At the PBEsol+DMFT at 600 K with a fixed double counting level, SrNi5 in P6/mmm, no. 191 (double counting: fixed, kelvin: 600) shows a proportion of states on the magnetic ions at the poorer edge of the DMFT band gap, defined as 0 if the gap is absent or set by a broad band of 0.0 %.

At the r2SCAN meta-GGA level, Ce2MgFe2 in P4/mbm shows an E_f of 0.2 eV/atom.

At the r2SCAN+rVV10 level, RbMg2Mn2As3 in P4mm, no. 99 shows a total magnetic moment per atom of 0.0 μ_B/atom.

According to r2SCAN meta-GGA, Na2CrMoS4 in R-3m, no. 166 has an E_f of -1.1 eV/atom.

According to r2SCAN meta-GGA, Ta6Ni8Be15 in Fm-3m, no. 225 has a density ρ of 9.35 g/cm³, a formation energy ΔE_cp relative to the most competing phases of -72 meV per atom, an energy of cohesion of 5.32 eV/atom and a N(E_F) of 0.31 per eV per atom.

According to r2SCAN meta-GGA, BaTiSe3 (barium titanium selenide) in Pnma, no. 62 has a mean atomic volume of 26 Å3/atom.

According to GGA-PBE, TlSbSe2 in P2_1/m, no. 11 has a density ρ of 6.72 g/cm³, a formation energy ΔE_cp relative to the most competing phases of 18 meV per atom and an energy of cohesion of 2.82 eV/atom.

According to r2SCAN+U, β-chromium orthophosphate has a shear modulus G of 88 GPa and a Young's modulus of 217 GPa.

According to r2SCAN+rVV10, layered perovskite K2MgF4 has an E_f of -3.4 eV/atom.

In the lab, NiFe2O4 (Fd-3m) shows a saturation magnetisation of 0.335 T. In the lab, NiFe2O4 (inverse spinel, Fd-3m) shows an ordered moment of 4.73 μB (for Fe, octahedral B site, neutron diffraction). According to r2SCAN meta-GGA, NiFe2O4 (diiron nickel tetraoxide) in Imma, no. 74 has a maximum atomic magnetic moment μ_max of 3.81 μB, a J_s of 0.32 T and an energy advantage of parallel spin alignment over the best alternative arrangement of -277 meV per magnetic atom.

According to r2SCAN meta-GGA, MnBr2 (manganous bromide) in P-3m1, no. 164 has a total magnetic moment per atom of 0.0 μ_B/atom.

According to r2SCAN meta-GGA, KGaI2 in P4/mmm, no. 123 has a calculated VBM–CBM gap of 2.3 eV.

At the r2SCANh level, La2Nb2N5Cl in Imm2 shows a total magnetic moment per atom of 0.0 μ_B/atom.

According to r2SCAN meta-GGA, MgIrB in P6_222, no. 180 has a mean atomic volume of 13 Å3/atom.

According to GGA-PBE, TlCr5Te8 in C2/m, no. 12 has a total magnetic moment per atom of 0.2 μ_B/atom.

According to r2SCANh, Na2Mo3Te3O16 in C2 has a total magnetic moment per atom of 0.0 μ_B/atom.

At the r2SCAN linear response, Monte Carlo level, Sr3Ni2O5Cl2 in I4/mmm, no. 139 shows an AFM transition temperature T_N from linear-response J_ij of 123 K.

According to GGA-PBE, K2NiF4-type Ba2ZrO4 has a calculated lowest direct bandgap of 3.22 eV.

According to r2SCAN meta-GGA, Nb2W13Pd3In2 in P4/mmm, no. 123 (spin-paired calculation) has a mean atomic volume of 16 Å3/atom.

At the r2SCAN meta-GGA level, CoRhPd6 in Fm-3m, no. 225 shows a mean atomic volume of 15 Å3/atom.

At the r2SCAN meta-GGA level, ordered Cs0.5Na0.5F in Pna2_1, no. 33 shows a density ρ of 3.48 g/cm³ and an energy of cohesion of 3.68 eV/atom.

According to r2SCAN meta-GGA, LiMgAlF6 in P-31c, no. 163 has a density ρ of 3.25 g/cm³, a formation energy ΔE_cp relative to the most competing phases of 7 meV per atom and an energy of cohesion of 5.07 eV/atom.

At the r2SCAN meta-GGA level, YZnGa in P6_3/mmc, no. 194 shows an E_f of -0.7 eV/atom.

According to r2SCAN meta-GGA, ThFe12 in Cmmm has a maximum atomic magnetic moment μ_max of 2.82 μB, a J_s of 1.95 T, a magnitude of the spin polarisation of the Fermi-level density of states of 56 % and an energy advantage of parallel spin alignment over the best alternative arrangement of 16 meV per magnetic atom.